First-principles data

- B2 LuAu [Pm-3m], +3% biaxial strain in the (001) plane, other dimensions held: LAK (remark: doubtful) E_strained − E_unstrained 18.13 meV per atom